r2SCAN meta-GGA predicts that the (100) surface of ScZr2Al (space group P4/mmm) has a surface energy per unit area of 1.61 J m⁻². r2SCAN meta-GGA gives a (101̄3) slab of Ga₂Zr (space group P6₃/mmc) a surface energy per unit area of 1.44 J m⁻². r2SCAN+rVV10 gives a (011̄5) slab of Bi₈Se₉ (space group R3̄m) (remark: perhaps lowered by a distortion) a surface energy per unit area of 0.48 J m⁻². r2SCAN meta-GGA gives the (10-11) surface of C51S (space group R3) a surface energy per unit area of 2.87 J m⁻². r2SCAN+U+rVV10 predicts that the (110) surface of Sr5CuO3(O2)3 (space group P2/m) has a surface energy per unit area of 0.87 J m⁻². r2SCAN+rVV10 gives a (112̄0) slab of CF₆O₂Te (space group R3̄) a surface energy per unit area of 0.09 J m⁻². r2SCAN meta-GGA predicts that a (100) slab of Al₂MgO₄ spinel (space group Fd3̄m) (remark: may be polar) has a surface energy per unit area of 2.47 J m⁻². In experiments on Al2MgO4 (spinel, Fd-3m), the mean surface energy is 1.8 J/m² (surface enthalpy, derived indirectly, oxide melt solution calorimetry). r2SCAN meta-GGA predicts that a (112̄0) slab of Hf₅Mg₃O₁₃ (space group R3̄) has a surface energy per unit area of 1.26 J m⁻². r2SCAN meta-GGA gives a (0001) slab of Al₆NiPt₃ (space group P3m1) (spin polarisation off) a surface energy per unit area of 1.60 J m⁻². r2SCAN meta-GGA gives a (120) slab of BiO₇Y₃ (space group P1̄) a surface energy per unit area of 1.08 J m⁻². r2SCAN meta-GGA gives the (130) surface of La2NiN (space group Cmcm) (no spin) a surface energy per unit area of 1.00 J m⁻². r2SCAN meta-GGA predicts that the (110) surface of TaW2Pt2 (space group P4/mmm) has a surface energy per unit area of 2.31 J m⁻². r2SCAN meta-GGA predicts that a (010) slab of NaSe₂Si (space group P2/c) has a surface energy per unit area of 0.27 J m⁻². r2SCAN meta-GGA gives a (100) slab of Cu₂MgO₄Zr (space group Pbcm) a surface energy per unit area of 0.83 J m⁻². DFT (PBEsol) predicts that a (113) slab of Ca₂NiSi₃ (space group Fddd) (spin polarisation off) has a surface energy per unit area of 1.19 J m⁻². r2SCAN meta-GGA gives a (110) slab of La₂O₇Ti₂ pyrochlore a surface energy per unit area of 1.38 J m⁻². r2SCAN+rVV10 gives a (0001) slab of Ba₂Ir (space group P3̄m1) a surface energy per unit area of 0.19 J m⁻². r2SCAN meta-GGA predicts that a (211) slab of Ga₄Ir₃Ru (space group Im3̄m) has a surface energy per unit area of 1.93 J m⁻². r2SCAN meta-GGA predicts that a (110) slab of Cu₃Ir₈Li₄Sb₄Sc₃Sn₆Zr₇ (space group Pm) (remark: may be polar) has a surface energy per unit area of 1.70 J m⁻². DFT (PBEsol) predicts that a (112̄2) slab of CGa₃Ta₂Zr₃ (space group P6₃/mcm) has a surface energy per unit area of 2.35 J m⁻². r2SCAN+rVV10 predicts that a (011) slab of Br₁₈Cs₆InPb₅ (space group P1̄) has a surface energy per unit area of 0.23 J m⁻². r2SCAN meta-GGA gives a (112) slab of CaLi₄O (space group P4/nmm) a surface energy per unit area of 0.57 J m⁻². r2SCAN meta-GGA predicts that a (310) slab of CaMn₇O₁₂ (space group Im3̄) has a surface energy per unit area of 1.43 J m⁻². r2SCAN meta-GGA gives a (113̄) slab of ReW₂ (space group C2/m) a surface energy per unit area of 3.31 J m⁻². r2SCAN meta-GGA gives a (001) slab of Co₈Li₃Si₈Ti₃V₅ (space group Pmm2) (spin polarisation off) (remark: may be polar) a surface energy per unit area of 2.66 J m⁻². r2SCAN+U+rVV10 predicts that the (312) surface of SnWO4 (space group P213) has a surface energy per unit area of 0.45 J m⁻². r2SCAN meta-GGA predicts that a (111) slab of Cd₃HgInLiSe₄Te₂ (space group P4̄2₁m) has a surface energy per unit area of 0.36 J m⁻². r2SCAN meta-GGA predicts that a (213̄0) slab of COSc₂ (space group P6̄m2) has a surface energy per unit area of 1.37 J m⁻². r2SCAN meta-GGA predicts that a (112) slab of Ni₃Pd₃Ta₂ (space group P4mm) (spin polarisation off) has a surface energy per unit area of 2.19 J m⁻². r2SCAN+rVV10 predicts that a (130) slab of CdSe₄Y₂ (space group Cmc2₁) has a surface energy per unit area of 0.66 J m⁻². r2SCAN+U+rVV10 gives the (401) surface of Cu2O (space group C2/m) a surface energy per unit area of 0.75 J m⁻². r2SCAN meta-GGA gives a (001) slab of Al₂Co₂La (space group P4/nmm) a surface energy per unit area of 0.43 J m⁻².